Compound & Method & Remark & Hopping diffusion barrier in the second easiest direction [eV] \\
\hline
single Bi adatom on clean InAs(110) & r2SCAN+rVV10 & this method missed its lab check on barriers & 1.096 \\